Simulation summary

| Crystal | Symmetry | Theory | Volume [Å³ per atom] |
|---|---|---|---|
| W2Nb5 | R-3m, no. 166 | BEEF-vdW | 17 |